Calculated properties

## CaS (space group F-43m), P substituting for S, 1 in 16
PBE results
lattice constant a: 6.324 Å
mean distance from the doped site to its 4 nearest neighbours: 2.832 Å
change in volume per atom: 0.761 %

## Li2BiNbO6 (space group R-3), Sn substituting for Nb, 1 in 4
PBE results
lattice constant a: 5.291 Å
lattice constant c: 14.48 Å
mean distance from the doped site to its 6 nearest neighbours: 2.083 Å
change in volume per atom: 0.948 %

## Sr2HfZrO6 (space group I4/m), N substituting for O (2-fold site), 1 in 18
PBE results
lattice constant a: 5.796 Å
lattice constant c: 8.435 Å
mean distance from the doped site to its 2 nearest neighbours: 2.146 Å
change in volume per atom: 0.641 %

## Pb6S3SeTe2 (space group #10), Sb on the Pb site (Sb_Pb) (next to 4 S and 2 Te), 1 in every 12 substituted
PBE results
lattice constant a: 7.623 Å
lattice constant b: 4.426 Å
lattice constant c: 10.78 Å
mean distance from the doped site to its 6 nearest neighbours: 2.938 Å
change in volume per atom: -0.120 %